unsupported 6-cation-layer (111) slab cleaved from ferroelectric o-HfO₂ (Pca21), c-polarized, +P face with 1 extra OH⁻ and −P face with 1 extra H⁺, doped 2 La for Hf with 1 O vacancy per 45 Å² cell, dopants at the −P surface; LDA on r2SCAN+rVV10 geometries (remark: the same calculation in r2SCAN+rVV10 missed its lab check; includes a lasting rearrangement of the host); segregation energy from the film's middle (negative if favorable) -1.051 eV per La
unsupported 6-cation-layer (100) slab cleaved from ferroelectric o-Hf₀.₅Zr₀.₅O₂ (Pca21), polar axis c, Hf and Zr in alternate planes, 1×2 cell, bare, doped with 1 La for Hf and 1 F for O per 51 Å² cell, dopants in the second cation layer at the face with the lower vacuum level before doping; r2SCAN on r2SCAN+rVV10 geometries (remark: the same calculation in r2SCAN+rVV10 missed its lab check); segregation energy from the film's middle (negative if favorable) -0.437 eV per La